Simulation summary

Q: What does PET-OMAD-S (machine-learned potential) give for Zn2HgCdS4 (C2, monoclinic)?
A: The atomic volume is 21.9 Å³/atom.

Task: estimate the LDA result for MnGe2 (I4/mcm) (remark: doubtful).
Answer: atomic volume 13.4 Å³/atom